First-principles data

We ran PBE0 on Sr2MgH6 (P-3m1, no. 164) and found that its calculated band gap is 4.45 eV.

We ran r²SCAN on a neutral Au-on-Y antisite in Y2Pt3AuAl4 (P-4m2) (30-atom cell, from the pure elements) and found that its energy of formation is 3.42 eV.